Calculated properties

non-crystalline In–Ga–Zn oxide with [In]:[Ga]:[Zn] = 1:1:4, Zn atom (neighbours O at 1.83, 2.02, 2.07 and 2.07 Å; nearest metal Zn at 2.60 Å; 2.44 Å from the defect) at interstitial H (charge +1; as a hydroxyl; nearest metals Zn at 2.4 Å, Zn at 2.4 Å, Zn at 2.5 Å, Zn at 2.7 Å and In at 2.7 Å)
functional: HSE06 on r2SCAN geometries
remark: such values missed their lab check; a learned potential made the glass; the sign means little, as η is near 1
electric quadrupole interaction constant C_Q(⁶⁷Zn): 29.3 MHz
electric field gradient asymmetry parameter: 1

amorphous oxide of In and Zn in the atomic ratio 1:3, Zn atom (bonded to 4 O; 3.23 Å from the defect) at an O vacancy holding one H (charge -1; as H on metal; the missing O was bonded to 1 In and 3 Zn; nearest metals Zn at 1.9 Å, Zn at 2.1 Å, Zn at 2.1 Å, In at 2.2 Å and Zn at 3.1 Å)
functional: HSE06 on r2SCAN geometries
remark: such values missed their lab check; a learned potential made the glass; it may ionize in a larger cell; metals trap two of the electrons, and in HSE06 such forms are almost never as stable as charge +1
electric quadrupole interaction constant C_Q(⁶⁷Zn): -28.1 MHz

amorphous oxide of In and Zn in the atomic ratio 2:1, Zn atom (bonded to 4 O; 3.86 Å from the defect) at an O vacancy (charge 0; the missing O was bonded to 4 In; nearest metals In at 1.4 Å, In at 2.0 Å, In at 2.4 Å, In at 2.8 Å and Zn at 3.7 Å)
functional: HSE06 on r2SCAN geometries
remark: such values missed their lab check; a learned potential made the glass
electric quadrupole interaction constant C_Q(⁶⁷Zn): 18.7 MHz

amorphous oxide of In and Zn in the atomic ratio 1:2, Zn atom (bonded to 5 O; 3.44 Å from the defect) at interstitial H (charge +1; as a hydroxyl; nearest metals Zn at 2.5 Å, Zn at 2.6 Å, Zn at 2.6 Å, Zn at 2.7 Å and Zn at 2.9 Å)
functional: r²SCAN
remark: such values missed their lab check; a learned potential made the glass
electric quadrupole interaction constant C_Q(⁶⁷Zn): -11.7 MHz
electric field gradient asymmetry parameter: 0.60

non-crystalline In–Ga–Zn oxide with [In]:[Ga]:[Zn] = 1:3:6, Zn atom (bonded to 4 O at 1.93 to 2.12 Å), pristine structure from quench run 8
functional: r2SCAN with semicore states
remark: such values missed their lab check; a learned potential made the glass
electric quadrupole interaction constant C_Q(⁶⁷Zn): 20.6 MHz

amorphous Ga-Zn oxide (Ga:Zn = 1:2), Zn atom (bonded to 4 O at 1.92 to 2.10 Å) (the lower in coupling of 2 such), defect-free, quenched sample 6
functional: r2SCAN with semicore states
remark: such values missed their lab check; a learned potential made the glass
electric quadrupole interaction constant C_Q(⁶⁷Zn): -12.0 MHz

non-crystalline In–Ga–Zn oxide with [In]:[Ga]:[Zn] = 2:3:1, Zn atom (bonded to 4 O; 3.38 Å from the defect) at an O vacancy holding two H (charge +2; as one H on metal and a hydroxyl; the missing O was bonded to 2 In and 1 Ga; nearest metals Ga at 1.8 Å, In at 2.1 Å, In at 2.5 Å, Ga at 2.9 Å and Zn at 3.1 Å)
functional: LAK on r2SCAN geometries
remark: such values missed their lab check; a learned potential made the glass
electric quadrupole interaction constant C_Q(⁶⁷Zn): 10.0 MHz

non-crystalline In–Ga–Zn oxide with [In]:[Ga]:[Zn] = 3:1:2, Zn atom (bonded to 5 O; 3.78 Å from the defect) (the lower in coupling of 2 such) at an O vacancy with one H 2.8 Å away (charge -1; as H on metal; the missing O was bonded to 2 In, 1 Ga and 1 Zn; the metals nearest to the vacant site are In at 1.5 Å, In at 2.1 Å, Zn at 2.2 Å, Ga at 2.2 Å and Ga at 3.4 Å)
functional: r²SCAN
remark: such values missed their lab check; a learned potential made the glass; metals trap two of the electrons, and in HSE06 such forms are almost never as stable as charge +1
electric quadrupole interaction constant C_Q(⁶⁷Zn): -24.9 MHz
electric field gradient asymmetry parameter: 0.40

non-crystalline In–Ga–Zn oxide with [In]:[Ga]:[Zn] = 1:4:1, Zn atom (bonded to 4 O; 3.88 Å from the defect) at an O vacancy holding one H (charge +1; as H on metal; the missing O was bonded to 1 In and 2 Ga; nearest metals Ga at 2.1 Å, In at 2.5 Å, Ga at 2.6 Å, Ga at 3.2 Å and Ga at 3.4 Å)
functional: HSE06 on r2SCAN geometries
remark: such values missed their lab check; a learned potential made the glass
electric quadrupole interaction constant C_Q(⁶⁷Zn): 29.1 MHz

amorphous oxide of Ga and Zn in the atomic ratio 5:1, Zn atom (bonded to 4 O; to 5 O without the defect; 3.94 Å from the defect) at an O vacancy with one H 2.2 Å away (charge -1; as H on metal; the missing O was bonded to 2 Ga and 1 Zn; the metals nearest to the vacant site are Ga at 1.4 Å, Ga at 1.6 Å, Zn at 2.4 Å, Ga at 2.7 Å and Zn at 3.1 Å)
functional: r²SCAN
remark: such values missed their lab check; a learned potential made the glass; metals trap two of the electrons
electric quadrupole interaction constant C_Q(⁶⁷Zn): -27.4 MHz
electric field gradient asymmetry parameter: 0.70

amorphous oxide of Ga and Zn in the atomic ratio 1:5, Zn atom (bonded to 5 O; 3.73 Å from the defect) at an O vacancy (charge 0; the missing O was bonded to 2 Ga and 1 Zn; nearest metals Ga at 1.3 Å, Ga at 1.5 Å, Zn at 2.6 Å, Zn at 3.1 Å and Zn at 3.1 Å)
functional: HSE06 on r2SCAN geometries
remark: such values missed their lab check; a learned potential made the glass
electric quadrupole interaction constant C_Q(⁶⁷Zn): 28.9 MHz

amorphous oxide of Ga and Zn in the atomic ratio 1:1, Zn atom (bonded to 4 O; 2.87 Å from the defect) at an O vacancy holding one H (charge -1; as H on metal; the missing O was bonded to 2 Ga and 1 Zn; nearest metals Ga at 1.9 Å, Zn at 2.1 Å, Ga at 2.6 Å, Zn at 3.0 Å and Zn at 3.1 Å)
functional: HSE06 on r2SCAN geometries
remark: such values missed their lab check; a learned potential made the glass; metals trap two of the electrons
electric quadrupole interaction constant C_Q(⁶⁷Zn): -18.5 MHz